DD-RSH-CAM run on NiFr2H4 (I4/mmm, No. 139), at 1.5 gigapascals finished: calculated band gap = 4.6 eV
r2SCAN meta-GGA run on KNaTl2Cl8 (I-4), -1% uniaxial strain along [100] finished: energy relative to the unstrained cell = 0.235 meV/atom, uniaxial stress, positive in tension = -0.199 GPa
r2SCAN meta-GGA run on PbCa2SrTe4 (P2/m, No. 10) finished: volume = 35 Å³/atom
r2SCAN meta-GGA run on HfZrZn2Ga4 (I4/mmm), +1% biaxial strain in the (110) plane finished: lattice constant a = 5.742 Å, lattice constant c = 8.032 Å, density = 8.520 g/cm³, mean distance to the nearest neighbour = 2.844 Å, shortest distance from Hf to its first shell of neighbours = 2.844 Å, longest distance from Hf to its first shell of neighbours = 2.871 Å